| Formula | Space group | Case | Method | Remark | Result |
|---|---|---|---|---|---|
| InSb2S4F | - | As substituting for Sb (5-fold site) in a sheet, 1 in 8 | DFT (r2SCAN) | doubtful | IP 6.19 eV |
| Be2ZnTe3 | Cc | - | hybrid DFT (HSE06) | - | cell length a 7.095 Å; unit-cell edge length b 12.32 Å; unit cell dimension c 7.083 Å; calculated density 5.296 g cm⁻³; mean nearest-neighbour distance 2.470 Å; conventional-cell β 109.2 ° |
| Y3PtPd2Sn3 | P31m | neutral Pt on the Pd site, 27-atom cell, from the pure elements | r2SCAN+SOC | doubtful: it includes the strain energy of another functional's geometry | E_f -0.62 eV |
| MnCo4In3 | C2/m | - | DFT (PBEsol) | - | volume 13.7 A^3/atom |
| V | Im-3m | substitutional Sc, 1 in 32 | DFT (PBEsol) | - | DOS within ~0.4 eV of EF 1.619 states/eV per atom |
| Fe2Ni7 | P-31m | neutral Fe monovacancy, 27-atom cell, Ni-rich | hybrid DFT (HSE06) | doubtful: it includes the strain energy of another functional's geometry | E_f 0.49 eV |
| MgMoN2 | P6_3/mmc | Au-on-Mo substitution, 1 in 8 | DFT (PBEsol) | doubtful | total magnetic moment per cell 0.235 μB; maximum local spin moment 0.039 μB |
| BaZnOS | Pca21 | (100) surface, 9.4 Å film | vdW-DF3-opt1 | doubtful: it includes the strain energy of another functional's geometry | E_surf 0.50 J m-2 |
| Mo6CoIr | Pm-3 | - | DFT (PBEsol) | - | DOS within ~0.4 eV of EF 1.099 states/eV per atom; spin polarisation near the Fermi level -7.35 %; maximum local spin moment 1.233 μB; mixing energy relative to Mo3Ir and Mo3Co in the Pm-3n structure 5.694 meV atom⁻¹ |
| WPd2Ag | P4/mmm | - | HISS | - | c33 224.1 GPa; c44 84.21 GPa; isotropic Poisson ratio (VRH) 0.324 |
| Ca3Au4Ge2 | C2/m | neutral Au monovacancy (9-fold site), 36-atom cell | DFT (r2SCAN) | - | average displacement of first-nearest-neighbor atoms away from the defect site -0.034 Å; maximum host-atom displacement 0.126 Å |
| Ti2NiPtGe2 | P-4m2 | - | HISS | - | volume 15.9 A^3/atom |